Calculations on outward hopping of H atoms at the NiSi(111) surface with Ni/Si termination (axes b < a < c, 1.3 H atoms/nm², from its most stable site up to 2.15 Å deep to that on the surface, no tunneling) with rev-vdW-DF2 + harmonic transition-state theory (remark: not checked against measurements; a lower route may have been missed; almost no barrier, so only a formal rate) yield a log₁₀[k(200 °C)/s⁻¹] of 13.0, a log₁₀[k(300 °C)/s⁻¹] of 13.1 and a log₁₀[k(400 °C)/s⁻¹] of 13.1. Calculations on gaseous RhF2 (name: rhodium difluoride) with ωB97M-V//ωB97X-D3(BJ) (remark: not checked against measurements) yield an IE_v of 11.05 eV, an adiabatic ionisation energy of 10.78 eV, a vertical EA of 2.32 eV, an adiabatic electron affinity of 2.51 eV and a VDE (anion) of 2.71 eV. With r2SCAN+rVV10, we obtain for the etch step (*N)2(*NH)SiF + HCl(g) → (*N)2SiClF···*NH2 (HCl adding across the Si-N back bond (to *NH)) on β-Si3N4(0001) surface with 6.0 OH groups and 6.0 NH groups per nm² (in-plane cell area of 1.50 nm²) (remark: one edge is a state of the slab's back; the surface is metastable, as it has a lower form) a highest occupied level of the slab relative to the vacuum level before reaction of -6.56 eV and a vacuum-aligned LUMO level of the starting slab of -1.94 eV. Calculations on tantalum nitride (TaN) in P-6m2 (WC prototype, tensile loading in the [0001] direction at a fixed negative pressure of magnitude 2 GPa, other stresses relaxed, stress and strain referenced to the hydrostatic state) with r2SCAN (remark: past the first instability in r2SCAN) yield a true stress in tension at 17.5% strain of 94.7 GPa, a true stress in tension at 20% strain of 101.9 GPa, a true stress in tension at 22.5% strain of 107.9 GPa, a true stress in tension at 25% strain of 112.5 GPa, a true stress in tension at 27.5% strain of 115.8 GPa and a true stress in tension at 30% strain of 117.8 GPa. With transition-state theory on ωB97M-V//r2SCAN+rVV10, we obtain for the reaction O-H* + HfCp(NMe2)3 → O-Hf(C5H5)(NMe2)2* + HNMe2 (HfCp(NMe2)3 = (cyclopentadienyl)tris(dimethylamido)hafnium) on methylated amorphous SiO2 (a model of SiOCH), with 2.8 Si-CH3 and 1.4 OH per nm² (1.45 nm² cell, gas at 10 Pa) (remark: r2SCAN+rVV10 missed its lab check on sticking probabilities; one patch of a glass that a learned potential made; the slab may have a lower form) a log₁₀ of the net reaction rate per surface site (s⁻¹) at 150 °C, side reactions ignored of 4.1, a log₁₀ of the net reaction rate per surface site (s⁻¹) at 250 °C, side reactions ignored of 4.0, a log₁₀ of the net reaction rate per surface site (s⁻¹) at 350 °C, side reactions ignored of 3.4 and a log₁₀ of the net reaction rate per surface site (s⁻¹) at 450 °C, side reactions ignored of 2.6. Calculations on CCHC(ads) → CHC(ads) + C(ads) on Ir(211) with rev-vdW-DF2 (remark: this method missed its lab check) yield a reaction barrier measured from the adsorbed reactant of 1.23 eV. Calculations on the reaction O-H* + Ru(EtCp)2 → O-Ru(EtCp)* + EtCpH (Ru(EtCp)2 = bis(ethylcyclopentadienyl)ruthenium) at a full inhibitor layer of (dimethylamino)trimethylsilane (bound by SiMe3(NMe2) + H* → SiC3H9* + C2H7N; 3.4 per nm²), less one molecule per cell, on Si(100)-(2×1), with one OH and one H on each dimer, and every OH on the same side of the row (1.18 nm² cell) with r2SCAN+rVV10 (remark: a spectator ligand has slipped on or left its metal; an unconfirmed saddle) yield a length of the reacting H–C bond in the transition-state structure of 2.19 Å, a length of the reacting Ru–O bond in the transition-state structure of 2.18 Å, a length of the reacting O–H bond in the transition-state structure of 1.46 Å, a shortest reacting Ru–C bond distance in the transition-state structure, of 5 of 2.12 Å and a d(Ru–C)_TS, longest of 5 reacting pairs of 2.19 Å. Calculations on the gas-phase reaction GaCl2(hfac) → GaCl2 + hfac (hfac: hexafluoroacetylacetonato) with PBE0-D3(BJ) yield a Ga-O internuclear distance to the outgoing ligand in the undissociated reactant of 1.916 Å, a sum of Wiberg-Mayer bond orders to the leaving ligand of 0.94, a Bader charge of the leaving ligand in the reactant of -0.66 e and an electronic dissociation energy to frozen fragments of 467 kJ/mol. With CCSD(T)//ωB97X-D3(BJ), we obtain for the gas-phase ion-pair formation e⁻ + ReO(NH2) → ReO⁺ + NH2⁻ + e⁻ (remark: not checked against measurements; some of this molecule's thresholds have a large triples correction; a ground state's spin is unsure) a thermodynamic threshold (T = 0 K) of 11.86 eV. Calculations on an ordered monolayer of the alkene C6H12 (Ge-H* + R-CH=CH2 → Ge-CH2CH2R*, R = butyl) on H-terminated Ge(100)-(2×1) (one H per dimer atom) (areal density 3.13 nm⁻², 1-molecule supercell) with BEEF-vdW on rev-vdW-DF2 geometries (remark: this kind of calculation missed its lab check; such changes were mostly too negative) yield a Φ_coated − Φ_uncoated (step in E_vac at zero band bending) of -0.67 eV. Calculations on a free-standing (011) slab of polar orthorhombic (Pca21) HfO2 with 8 cation layers (polar c axis, 1 × (3 O → 2 N) per 37 Å² cell on each surface) with r2SCAN+rVV10 (remark: not checked against measurements) yield an expansion (+) or contraction (−) of the 1–2 cation layer spacing relative to bulk (numbering starts at the face the polarization points toward) of -23.0 %, an expansion (+) or contraction (−) of the 2–3 cation layer spacing relative to bulk (numbering starts at the face the polarization points toward) of 7.0 %, an expansion (+) or contraction (−) of the 3–4 cation layer spacing relative to bulk (numbering starts at the face the polarization points toward) of 9.2 %, an expansion (+) or contraction (−) of the 4–5 cation layer spacing relative to bulk (numbering starts at the face the polarization points toward) of -8.8 %, an expansion (+) or contraction (−) of the 5–6 cation layer spacing relative to bulk (numbering starts at the face the polarization points toward) of 5.9 % and an expansion (+) or contraction (−) of the 6–7 cation layer spacing relative to bulk (numbering starts at the face the polarization points toward) of -4.1 %. Calculations on wurtzite Zn0.67Mg0.33O:Hf with 4.17% cation-site substitution and 4.17% of cation sites vacant for charge compensation (zero stress, single Zn28Mg16Hf2O48 SQS, monodomain state) with LDA (remark: not checked against measurements) yield a piezoelectric coefficient e33 of 1.78 C/m2, a piezoelectric coefficient e31 of -0.51 C/m2, a piezoelectric coefficient e15 of -0.39 C/m2 and a clamped-film piezoelectric coefficient e31,f of -1.94 C/m2. Calculations on an S atom (in C4H4S; bonded to C, and to 2 Co of the surface) of reacted thiophene (rearranged) on bare Co(0001) (coverage 1.19 per nm²) with PBEsol ΔSCF on r2SCAN+rVV10 geometries (remark: not checked against measurements; other products may be lower) yield a core-level S 2p3/2 binding-energy shift (relative to S bonded to 2 C in gaseous thiophene, after adding the adsorbate-free surface's work function) of -2.42 eV. Calculations on a C atom (bonded to 3 H and C; one of 4 alike) of intact adsorbed SiH3(NiPr2) on bare NiAl (110) substrate (adsorption density 1.08 nm⁻²) with r2SCAN+rVV10 (remark: partly dissociated, with a bond stretched by over 18%) yield an internuclear distance of the carbon-hydrogen bond of 1.09 Å, a bond length d(C-C) of 1.52 Å and a z coordinate relative to the highest non-hydrogen atom of the slab without adsorbate of 3.4 Å. With PBEsol ΔSCF on r2SCAN+rVV10 geometries, we obtain for an O atom (bonded to 3 Mo of the surface; one of 2 alike) of reacted RuO4 (split into ORu (on Mo) and 3 × O (on Mo)) on uncovered (110) face of molybdenum (adsorption density 0.89 nm⁻²) (remark: its lab check passed, but had no case like this; other products may be lower) a BE(O 1s) relative to the Fermi edge with single-line experimental calibration of 530.43 eV. With RPBE//rev-vdW-DF2, we obtain for cupric oxide (CuO) in P4_2/mmc (remark: not checked against measurements; open d shells are described poorly without a U) a heat of formation at 298 K from solid copper and O2 gas at 1 bar, with harmonic phonons of -0.443 eV atom⁻¹.